Calculated properties

Task: estimate the DFT (PBEsol) result for a neutral Ga interstitial in Ga2AlNP2 (Cm) (36-atom cell).
Answer: maximum host-atom displacement 1.630 angstrom

Q: What does DFT (r2SCAN) give for the (110) surface of Ru4PdSi5 (P4/mmm) (8.3 Å film)?
A: The average distance from each atom to its closest neighbor is 2.451 angstrom, the film thickness (nucleus to nucleus) is 6.375 angstrom and the minimum interatomic distance is 2.363 angstrom.

Q: What does DFT (r2SCAN) give for the neutral Fe vacancy (next to 8 Fe, 2 Ni, 1 Pd and 1 Pt) in Fe9PtPdNi intermetallic (#6) (24-atom host supercell)?
A: The electronic density of states near the Fermi level (within about 0.4 eV) is 0.812 states/eV per atom, the spin polarization near EF is -67.69 %, the net spin magnetization integrated over the cell is 51.57 μ_B and the largest on-site spin moment is 2.942 μ_B.

Q: What does HSEsol give for a (110)-oriented surface of Sc2Au3Ag intermetallic (#99) (9.9 Å slab)?
A: The work function Φ is 4.3 eV.

Q: What does DFT (r2SCAN) give for a Li-for-Ag substitution in AgCu3 intermetallic (#166) (with 12.5% lithium)?
A: The electronic density of states near the Fermi level (within about 0.4 eV) is 0.263 states/eV per atom.

Q: What does DFT (PBEsol) give for a (11-20)-oriented surface of cerium palladium antimonide CePdSb (#194) (6.8 Å slab)?
A: The average distance from each atom to its closest neighbor is 2.760 angstrom, the film thickness (nucleus to nucleus) is 4.973 angstrom and the minimum interatomic distance is 2.579 angstrom.

Q: What does LDA+U give for a vanadium-for-W substitution in rhodium tungsten oxide Rh2WO6 (#136) (1 out of 4)?
A: The electronic density of states near the Fermi level (within about 0.4 eV) is 0.356 states/eV per atom.

Q: What does hybrid DFT (HSE06) give for the neutral Pt vacancy in barium platinum gallium arsenide Ba2Pt6GaAs (#166) (30-atom simulation cell, with respect to the elemental phases) (remark: doubtful: it includes the strain energy of another functional's geometry)?
A: The formation enthalpy is 0.8 eV.

Task: estimate the DFT-LDA result for an Ir-for-Sn substitution in LiNbO3-type zinc metastannate (#161) (1 out of 8) (remark: doubtful: it includes the strain energy of another functional's geometry).
Answer: substitution energy 3.9 eV

Q: What does HISS give for the (100) surface of KCO2H (Cmcm) (11.7 Å film)?
A: The VBM depth below vacuum is 8.8 eV.

Q: What does hybrid DFT (HSE06) give for a (100)-oriented surface of rubidium silver gallium fluoride RbAgGaF6 (#5) (5.7 Å slab) (remark: doubtful: it includes the strain energy of another functional's geometry)?
A: The E_surf is 0.3 J/m^2.

Q: What does DFT (r2SCAN) give for Pd4Ba2SbS7 (#1) (well-separated dopants) (remark: doubtful: the reference from which the result counts may be unsound)?
A: The defect pairing energy (negative when pairing is favourable) is -1.121 eV.

Task: estimate the DFT (r2SCAN) result for ordered Ga0.5Al1.5NAs (#156).
Answer: electronic density of states near the Fermi level (within about 0.4 eV) 0.091 states/eV per atom

Q: What does SevenNet-0+D3(BJ) (machine-learned potential) give for a neutral Sn self-interstitial in 2H-tin disulfide (#164) (27-atom simulation cell, S-rich chemical potentials)?
A: The formation enthalpy is 1.8 eV.

Q: What does DFT (r2SCAN) give for scandium monotelluride (#63)?
A: The electronic density of states near the Fermi level (within about 0.4 eV) is 0.657 states/eV per atom.

Task: estimate the DFT (r2SCAN) result for a (001)-oriented surface of scandium nickel arsenide ScNi4As2 (#136) (9.3 Å slab).
Answer: work function Φ 4.5 eV

Q: What does DFT (PBEsol) give for a Pb-for-In substitution (site 4 of 6) in In6PAs4Sb (#156) (1 out of 18)?
A: The calculated E_LUMO − E_HOMO is 0.000 eV.

Q: What does DFT (PBEsol) give for a Sn-for-As substitution in Pd2AsTe (#14) (1 out of 8)?
A: The electronic density of states near the Fermi level (within about 0.4 eV) is 0.460 states/eV per atom.

Q: What does optB88-vdW give for the neutral O vacancy (site 2 of 2) in RhIrLa2P2O2 (#115) (32-atom host supercell)?
A: The electronic density of states near the Fermi level (within about 0.4 eV) is 0.507 states/eV per atom.

Q: What does hybrid DFT (HSE06) give for a (110)-oriented surface of lanthanum lutetium aluminum oxide LaLu2AlO6 (#31) (9.3 Å slab)?
A: The E_surf is 0.6 J/m^2.

Task: estimate the DFT (PBEsol) result for a (100)-oriented surface of SrCo2Ga2 intermetallic (#139) (6.2 Å slab).
Answer: electronic density of states near the Fermi level (within about 0.2 eV) 1.251 states/eV per atom and largest on-site spin moment 1.054 μ_B

Q: What does DFT (PBEsol) give for a (11-20)-oriented surface of cesium manganese vanadium chloride CsMnVCl6 (#149) (9.5 Å slab)?
A: The magnetic moment per atom is 0.8 μB per atom.

Q: What does DFT (PBEsol) give for the neutral Ti vacancy in barium titanium oxide Ba2Ti2O5 (#123) (36-atom host supercell)?
A: The electronic density of states near the Fermi level (within about 0.4 eV) is 0.312 states/eV per atom.

Q: What does hybrid DFT (HSE06) give for a neutral Si self-interstitial in scandium platinum copper silicide Sc2Pt3CuSi4 (#115) (40-atom host supercell)?
A: The electronic density of states near the Fermi level (within about 0.4 eV) is 0.281 states/eV per atom.